First-principles data

compound	system	functional	remark	result
5-layer stack of WSe2 in AbA BaB CbC BcB CbC stacking	stacking order: bottom → top, anions: uppercase	rev-vdW-DF2 with spin-orbit coupling	not checked against measurements	CBM energy at 0.56 of the distance from Γ to K, referenced to the top-surface vacuum level -4.086 eV; CBM weight on layer 1 from the bottom 4 %; CBM weight on layer 2 from the bottom 23 %; CBM weight on layer 3 from the bottom 44 %; CBM weight on layer 4 from the bottom 18 %; CBM weight on layer 5 from the bottom 10 %
5-layer stack of MoS2 in AbA BcB CaC AcA CaC stacking	stacking order: bottom → top, anions: uppercase	r2SCAN+rVV10	not checked against measurements	K-point conduction-band minimum (CBM) measured from the upper-surface vacuum level -4.495 eV; CBM weight on layer 1 from the bottom 100 %; CBM weight on layer 2 from the bottom 0.00 %; CBM weight on layer 3 from the bottom 0.00 %; CBM weight on layer 4 from the bottom 0.00 %; CBM weight on layer 5 from the bottom 0.00 %
a 5-layer stack of BN in Ab Ca Ac Ca Ab stacking	sites lettered from the bottom, anions in capitals	rev-vdW-DF2 with spin-orbit coupling	not checked against measurements	vacuum-aligned CBM at M (top-side vacuum reference) -1.652 eV; CBM weight on layer 1 from the bottom 7 %; CBM weight on layer 2 from the bottom 24 %; CBM weight on layer 3 from the bottom 38 %; CBM weight on layer 4 from the bottom 24 %; CBM weight on layer 5 from the bottom 7 %